Calculated properties

| formula | symmetry | case | theory | result | expt. |
|---|---|---|---|---|---|
| monoclinic Ba2SnS4 | P21/c, monoclinic | - | r2SCAN+rVV10 | density 4.31 g/cm³; energy above competing phases -4 meV/atom; cohesive energy 4.57 eV/atom | density = 4.09 g/cm³ (α, monoclinic, directly measured density) |
| Zr6FeSb2 | P-62m | - | r2SCAN | density 7.26 g/cm³; energy above competing phases -4 meV/atom; cohesive energy 5.42 eV/atom; states at Fermi level 0.64 per eV per atom | - |
| rhombohedral Sc3S2 | R-3m, rhombohedral | no spin | r2SCAN | density 3.37 g/cm³; cohesive energy 5.28 eV/atom; states at Fermi level 0.836 per eV per atom | - |
| Mn2FeB2 | Cmmm | - | r2SCAN | density 6.86 g/cm³; energy above competing phases 67 meV/atom; cohesive energy 5.01 eV/atom; states at Fermi level 0.42 per eV per atom | - |